Relaxed structures from a DFT study of a free-standing (001) film of 6 cation layers cut from polar orthorhombic (Pca21) HfO2; polar axis c, 1×2 cell, with 2 × (OH⁻ added on the positive face and H⁺ added on the negative face), doped with 1 Ti for Hf per 52 Å² cell

They can include metastable forms, forms that only their symmetry keeps from distorting, and reference structures, such as a clean host or a free molecule. Many lattices were held, and may come from another functional. Learned potentials proposed many of the starting structures, and made any amorphous part.

A film (4 H, 23 Hf, 50 O and 1 Ti atoms), relaxed in r2SCAN+rVV10:
78
Lattice="5.0147 0 0 0 10.4495 0 0 0 30.4" pbc="T T F"
H 1.417 1.934 6.999
O 2.037 1.301 7.39
O 2.585 4.157 7.441
H 3.347 4.776 7.394
O 4.545 5.99 8.069
O 0.484 8.613 8.141
O 0.18 3.224 8.287
O 4.258 0.616 8.687
Hf 3.412 2.463 8.688
Hf 1.079 4.913 8.739
Hf 1.071 10.417 8.774
Hf 3.933 7.695 8.883
O 2.256 6.514 9.728
O 2.661 9.164 9.742
O 2.063 1.35 9.987
O 2.578 3.881 9.976
O 0.309 4.643 10.669
O 4.593 7.207 10.664
O 0.369 9.811 10.717
O 4.396 2.12 10.796
Hf 3.598 0.269 11.097
Hf 1.4 8.061 11.138
Hf 3.518 5.372 11.194
Hf 1.206 2.803 11.28
O 2.203 1.352 12.448
O 2.233 6.605 12.378
O 2.724 9.205 12.351
O 2.626 3.999 12.466
O 4.547 0.657 13.087
O 4.528 5.875 13.077
O 0.396 8.465 13.063
O 0.338 3.28 13.179
Hf 3.584 2.421 13.691
Hf 1.263 5.084 13.726
Hf 3.653 7.682 13.675
Hf 1.281 10.265 13.656
O 2.218 1.239 14.941
O 2.66 3.87 14.947
O 2.246 6.496 14.942
O 2.679 9.09 14.927
O 0.333 9.786 15.532
O 4.522 1.963 15.596
O 0.329 4.583 15.586
O 4.592 7.182 15.551
Hf 3.625 0.154 16.192
Hf 1.256 2.789 16.166
Hf 3.611 5.429 16.195
Hf 1.299 8.045 16.221
O 2.216 1.353 17.416
O 2.628 3.984 17.415
O 2.258 6.612 17.487
O 2.685 9.23 17.474
O 4.619 0.715 18.095
O 0.324 3.285 18.081
O 4.604 5.889 18.069
O 0.323 8.557 18.05
Hf 3.537 2.427 18.554
Hf 1.3 5.037 18.718
Hf 3.646 7.684 18.746
Hf 1.358 10.307 18.81
O 2.89 3.917 19.868
O 2.306 1.44 19.981
O 2.307 6.369 20.014
O 2.575 8.951 19.965
O 0.265 9.823 20.539
O 4.738 7.056 20.563
O 0.433 4.327 20.683
Hf 3.661 5.305 21.174
Hf 1.359 7.994 21.209
Hf 1.705 2.865 21.363
Ti 4.917 10.411 22.243
O 0.535 1.645 22.376
O 2.914 3.96 22.441
O 2.623 6.801 22.441
O 3.196 0.002 22.757
O 0.873 9.02 22.907
H 2.473 9.889 23.087
H 2.603 6.837 23.401
